Calculated properties

P2 Se6 Sn2 (P21/c) by r²SCAN and r²SCAN+rVV10 -> ωLO,max 459 cm-1
Cd1 Ce2 O2 Se2 (P42/nmc) by r²SCAN+U and HSE06 -> ωLO,max 538 cm-1
Na1 O7 P2 Ti1 (P21/c) by r²SCAN+U and HSE06 -> ωLO,max 1268 cm-1
(VO)2F4·3H2O (C2/c) by r²SCAN+U+rVV10 and HSE06 -> ωLO,max 3547 cm-1
BaSiO3 (R-3m) by r2SCAN -> ωLO,max 813 cm-1
Ca2Ag3TaO6 (C2/m) by r2SCAN -> ωLO,max 693 cm-1
As2 Ba1 Ge1 (I-42d) by r²SCAN and r²SCAN+rVV10 -> ωLO,max 285 cm-1
Mo1 O11 P3 Si1 (R-3c) by r²SCAN+U and HSE06 -> ωLO,max 1308 cm-1
Fe1 Ni2 O6 Sb1 (R3) by r²SCAN+U and HSE06 -> ωLO,max 713 cm-1
monoclinic CsSnCl3 by r²SCAN and r²SCAN+rVV10 -> ωLO,max 287 cm-1
Bi2FeSnO6 (bismuth iron tin oxide) (P21/c) by r²SCAN+U and HSE06 -> ωLO,max 616 cm-1
Ag1 F1 O2 (C2221) by r²SCAN and HSE06 -> ωLO,max 1329 cm-1
VF5 (vanadium fluoride) (Pnma) by r²SCAN and r²SCAN+rVV10 -> ωLO,max 851 cm-1
Na2LiAlP2 (sodium lithium aluminum phosphide) (Cmce) by r2SCAN -> ωLO,max 469 cm-1
ScHfTaO6 (scandium hafnium tantalum oxide) (P42nm) by r2SCAN -> ωLO,max 812 cm-1
Ba4In6O13 (barium indium oxide) (Iba2) by r2SCAN -> ωLO,max 731 cm-1
MgZn2IrO6 (R3) by r²SCAN and HSE06 -> ωLO,max 737 cm-1
Li2 O3 Te1 (C2/c) by r²SCAN and r²SCAN+rVV10 -> ωLO,max 817 cm-1
Mg2In3TiS8 (R-3m) by r²SCAN and HSE06 -> ωLO,max 392 cm-1
Ca3 O6 Te1 (R-3) by r2SCAN -> ωLO,max 725 cm-1
Al2 Ga1 O12 P3 (C2) by r2SCAN -> ωLO,max 1240 cm-1
wurtz-stannite Li2CdGeO4 by r2SCAN -> ωLO,max 802 cm-1
F1 Mo1 O4 Tb1 (P21/c) by r2SCAN -> ωLO,max 995 cm-1
YFeW2O8 (P-1) by r²SCAN+U and HSE06 -> ωLO,max 907 cm-1
MgCdS2 (Pna21) by r2SCAN -> ωLO,max 397 cm-1
CrF5 (chromium fluoride) (Pbcm) by r²SCAN+U+rVV10 and HSE06 -> ωLO,max 861 cm-1
NiW3(PO4)6 (P1) by r²SCAN+U and HSE06 -> ωLO,max 1322 cm-1
Bi2 S1 Se2 (R3m) by r²SCAN and r²SCAN+rVV10 -> ωLO,max 246 cm-1
bloedite (Na2Mg(SO4)2·4H2O) by r2SCAN -> ωLO,max 3542 cm-1
Ca2PbO4 (calcium lead oxide) (Pbam) by r2SCAN -> ωLO,max 580 cm-1
antifluorite Rb2S (Fm-3m) by r²SCAN and r²SCAN+rVV10 -> ωLO,max 212 cm-1
Nb2 O13 Se4 (Pc) by r2SCAN -> ωLO,max 975 cm-1